r²SCAN run on Sr2CaBN3 (P4/mmm) finished: theoretical least direct gap = 1.25 eV
r2SCAN+rVV10 run on PI3 (P63) finished: theoretical least direct gap = 2.17 eV, theoretical band gap with spin-orbit coupling = 2.00 eV
HSE run on LaSe3Ti (Pnma, No. 62) finished: theoretical least direct gap = 1.11 eV
HSE run on Ge2PtSe2Te2 (C2/m, No. 12) finished: theoretical least direct gap = 0.51 eV, theoretical band gap with spin-orbit coupling = 0.40 eV, theoretical least direct gap with spin-orbit coupling = 0.49 eV
HSE run on Am2CCl2N2 (C2/m, No. 12) finished: theoretical least direct gap = 2.02 eV
r2SCAN+U run on LiBiCu2F8 (I422) finished: theoretical least direct gap = 3.23 eV, theoretical band gap with spin-orbit coupling = 3.05 eV
HSE run on As4CeSr2Th (P2/m, No. 10) finished: theoretical least direct gap = 0.91 eV, theoretical band gap with spin-orbit coupling = 0.80 eV, theoretical least direct gap with spin-orbit coupling = 0.82 eV
HSE run on KZn2Br5 (P21/m) finished: theoretical least direct gap = 4.44 eV, theoretical band gap with spin-orbit coupling = 4.35 eV
HSE run on O5U2 (C2/c, No. 15) finished: theoretical least direct gap = 3.15 eV
r2SCAN+rVV10 run on C36H34N4O4 (P-1, No. 2) finished: theoretical least direct gap = 1.48 eV
HSE run on B2O3 (R-3c, No. 167) finished: theoretical least direct gap = 6.85 eV, theoretical band gap with spin-orbit coupling = 6.64 eV; vs lab value: B2O3 (amorphous): optical gap = 7.2 eV
HSE run on Sb3O4F (P21/c) finished: theoretical least direct gap = 3.99 eV, theoretical band gap with spin-orbit coupling = 3.96 eV, theoretical least direct gap with spin-orbit coupling = 3.96 eV